Calculations on In replacing Hf near the interface of an amorphous HfO2 layer on amorphous InGaZn4O7 (distance to interface 1 = 0.7 Å, in a-HfO2, O coordination number 5) with HSE06 (remark: one site in one model; this method missed its lab check; includes rebonding) yield a mass-weighted displacement ΔQ between the charge states (+1/-1) of 15.9 amu^½ Å.
With HSE06, we obtain for a substitutional tellurium impurity at the oxygen site (Te_O) in monoclinic ZrO2 (O site with 3 Zr ligands, mean bond length 2.09 Å, net spin moment 0 μB when the charge is +8 and 1 μB when it is +7) (remark: it has rearranged away from the named sites; one charge is never the lowest (negative U); an unsure charge correction) a mass-weighted displacement ΔQ between the charge states (+8/+7) of 6.93 amu^½ Å and a largest displacement of an atom between the charge states (+8/+7) of 0.84 Å.
With HSE06, we obtain for a substitutional gold impurity at the hafnium site (Au_Hf) in monoclinic HfO2 (P2_1/c, No. 14) (net magnetization 0 μB (q = -3), 1 μB (q = -4)) (remark: it has rearranged away from the named sites; one charge is never the lowest (negative U)) a mass-weighted displacement ΔQ between the charge states (-3/-4) of 6.88 amu^½ Å and a largest displacement of an atom between the charge states (-3/-4) of 0.52 Å.
With HSE06, we obtain for an O vacancy near the interface of SiO2 on the polar faces of GaN (1.4 Å into the amorphous SiO2 from interface 2, the N face, (000-1), of GaN against SiO2, at a site bonded to 2 Si) (remark: one site in one model; includes a wider rearrangement of the stack; not converged with the cell's size; this method missed its lab check; includes rebonding) a mass-weighted displacement ΔQ between the charge states (+2/0) of 17.0 amu^½ Å.
Calculations on a substitutional nitrogen impurity neighboring a single vacancy (N_Si–V_Si) in diamond cubic Si (Fd-3m, No. 227) (net magnetization 0 μB (q = +1), 1 μB (q = 0)) with HSE06 yield a mass-weighted displacement ΔQ between the charge states (+1/0) of 1.90 amu^½ Å and a largest displacement of an atom between the charge states (+1/0) of 0.19 Å.
Calculations on a substitutional molybdenum impurity (Mo_C) in diamond (C) (net magnetization 0 μB (q = +2), 1 μB (q = +1)) with HSE06 yield a mass-weighted displacement ΔQ between the charge states (+2/+1) of 5.50 amu^½ Å and a largest displacement of an atom between the charge states (+2/+1) of 0.53 Å.
Calculations on a substitutional palladium impurity at the zinc site (Pd_Zn) in wurtzite ZnO (net magnetization 3 μB (q = +1), 2 μB (q = 0)) with r2SCAN yield a mass-weighted displacement ΔQ between the charge states (+1/0) of 3.35 amu^½ Å and a largest displacement of an atom between the charge states (+1/0) of 0.22 Å.
With HSE06, we obtain for an N dangling bond (backed by three Ga) near the interface of HfO2 on GaN(0001) (d = 1.3 Å into GaN, interface 2: N-polar GaN(000-1)/HfO2) (remark: one site in one model; the defect moves or rebonds away from this site; this method failed its lab check on Si and SiC; includes rebonding) a mass-weighted displacement ΔQ between the charge states (+1/-1) of 12.2 amu^½ Å.
With r2SCAN, we obtain for a substitutional sulfur impurity at the carbon site (S_C) in 4H-SiC (h configuration on the C sublattice, M(q = +1) = 1 μ_B, M(q = 0) = 0 μ_B) a mass-weighted displacement ΔQ between the charge states (+1/0) of 1.14 amu^½ Å and a largest displacement of an atom between the charge states (+1/0) of 0.17 Å.
With HISS, we obtain for interstitial Fe in alpha-quartz SiO2 (P3221) (net spin 4 μB at charge +2 and 3 μB at charge +1) a mass-weighted displacement ΔQ between the charge states (+2/+1) of 7.22 amu^½ Å and a largest displacement of an atom between the charge states (+2/+1) of 0.77 Å.
Calculations on H interstitial near SiO2 on polar-face 4H-SiC (4.7 Å into the 4H-SiC from interface 2, the C face, (000-1), of 4H-SiC against SiO2, bonded to 1 C + 1 Si at charge +1, bonded to 3 Si at charge -1) with HSE06 (remark: one site in one model; this method missed its lab check; includes rebonding) yield a mass-weighted displacement ΔQ between the charge states (+1/-1) of 3.4 amu^½ Å.
With DD-r2SCAN, we obtain for a hydrogen interstitial (H_i) in beta-Si3N4 (spin magnetic moments of 0 and 1 μB in charge states +1 and 0, respectively, metastable in charge state +1) (remark: one charge is never the lowest (negative U)) a mass-weighted displacement ΔQ between the charge states (+1/0) of 1.90 amu^½ Å and a largest displacement of an atom between the charge states (+1/0) of 1.18 Å.